Calculated properties

With optB88-vdW//rev-vdW-DF2, we obtain for the MoOCl2 adsorbate on a Mo/Si-terminated (110) slab of tetragonal MoSi2 (remark: the same calculation in rev-vdW-DF2 missed its lab check on binding energies) a G_ads (harmonic), 10 Pa, 200 °C of -3.00 eV, a G_ads (harmonic), 10 Pa, 300 °C of -2.69 eV and a G_ads (harmonic), 10 Pa, 400 °C of -2.38 eV. With r²SCAN+rVV10//rev-vdW-DF2, we obtain for adsorbed MoCl5 on Si-terminated Mo5Si3(110) (remark: the same calculation in rev-vdW-DF2 missed its lab check on binding energies) a G_ads (harmonic), 10 Pa, 200 °C of -2.58 eV, a G_ads (harmonic), 10 Pa, 300 °C of -2.27 eV and a G_ads (harmonic), 10 Pa, 400 °C of -1.96 eV. Calculations on Al(CH3CH(CH2)CH3)2(acac) adsorbed on Al-terminated θ-CuAl2(001) (acac: acetylacetonate) with optB88-vdW//rev-vdW-DF2 (remark: the same calculation in rev-vdW-DF2 missed its lab check on binding energies) yield a G_ads (harmonic), 10 Pa, 200 °C of -0.64 eV, a G_ads (harmonic), 10 Pa, 300 °C of -0.29 eV and a G_ads (harmonic), 10 Pa, 400 °C of 0.06 eV. Calculations on Al(Me-amd)(C2H5)2 adsorption on the Al/Ir-terminated (110) surface of IrAl (Me-amd: N,N'-dimethylacetamidinate) with r²SCAN+rVV10//rev-vdW-DF2 (remark: the same calculation in rev-vdW-DF2 missed its lab check on binding energies) yield a G_ads (harmonic), 10 Pa, 200 °C of -0.65 eV, a G_ads (harmonic), 10 Pa, 300 °C of -0.28 eV and a G_ads (harmonic), 10 Pa, 400 °C of 0.08 eV. Calculations on Mo((CH3)3CN)2(N(CH3)2)2 adsorbed on Mo(321) with r²SCAN+rVV10//rev-vdW-DF2 (remark: the same calculation in rev-vdW-DF2 missed its lab check on binding energies; some starts fell apart, so it may be short-lived) yield a G_ads (harmonic), 10 Pa, 200 °C of -3.51 eV, a G_ads (harmonic), 10 Pa, 300 °C of -3.12 eV and a G_ads (harmonic), 10 Pa, 400 °C of -2.74 eV. Calculations on Al(iPr-amd)(CH3)2 adsorbed on Cu(111) (iPr-amd: N,N'-diisopropylacetamidinate) with rev-vdW-DF2 (remark: this method missed its lab check on binding energies) yield a G_ads (harmonic), 10 Pa, 200 °C of 0.49 eV, a G_ads (harmonic), 10 Pa, 300 °C of 0.78 eV and a G_ads (harmonic), 10 Pa, 400 °C of 1.07 eV. Calculations on adsorbed Al(CH3)Cl2 on Al-terminated Al3Ti(110) with r²SCAN+rVV10//rev-vdW-DF2 (remark: the same calculation in rev-vdW-DF2 missed its lab check on binding energies) yield a G_ads (harmonic), 10 Pa, 200 °C of -0.58 eV, a G_ads (harmonic), 10 Pa, 300 °C of -0.32 eV and a G_ads (harmonic), 10 Pa, 400 °C of -0.06 eV. With optB88-vdW//rev-vdW-DF2, we obtain for the BH2OC(CH3)(CHC(CH3)(O)) surface species on Ir(211) (remark: the same calculation in rev-vdW-DF2 missed its lab check on binding energies; a bond is so stretched that an adsorbate may be little more than its pieces; some starts fell apart, so it may be short-lived) a G_ads (harmonic), 10 Pa, 200 °C of -1.28 eV, a G_ads (harmonic), 10 Pa, 300 °C of -0.99 eV and a G_ads (harmonic), 10 Pa, 400 °C of -0.71 eV. With RPBE//rev-vdW-DF2, we obtain for the AlH3 adsorbate on the Al/Rh-terminated RhAl(110) facet (remark: the same calculation in rev-vdW-DF2 missed its lab check on binding energies) a G_ads (harmonic), 10 Pa, 200 °C of -1.61 eV, a G_ads (harmonic), 10 Pa, 300 °C of -1.38 eV and a G_ads (harmonic), 10 Pa, 400 °C of -1.16 eV. Calculations on the Al-terminated γ-TiAl(110) surface with adsorbed Al(CH3CH(CH2)CH3)2Br with rev-vdW-DF2 (remark: this method missed its lab check on binding energies; some starts fell apart, so it may be short-lived) yield a G_ads (harmonic), 10 Pa, 200 °C of -0.05 eV, a G_ads (harmonic), 10 Pa, 300 °C of 0.25 eV and a G_ads (harmonic), 10 Pa, 400 °C of 0.55 eV. Calculations on WO2Cl2 adsorbed on Si-terminated tetragonal WSi2(112) with RPBE//rev-vdW-DF2 (remark: the same calculation in rev-vdW-DF2 missed its lab check on binding energies) yield a G_ads (harmonic), 10 Pa, 200 °C of -0.02 eV, a G_ads (harmonic), 10 Pa, 300 °C of 0.27 eV and a G_ads (harmonic), 10 Pa, 400 °C of 0.55 eV. Calculations on the CH3N(CH3)CCH adsorbate on the Al/Ni-terminated NiAl(110) facet with optB88-vdW//rev-vdW-DF2 (remark: the same calculation in rev-vdW-DF2 missed its lab check on binding energies) yield a G_ads (harmonic), 10 Pa, 200 °C of -1.02 eV, a G_ads (harmonic), 10 Pa, 300 °C of -0.73 eV and a G_ads (harmonic), 10 Pa, 400 °C of -0.45 eV.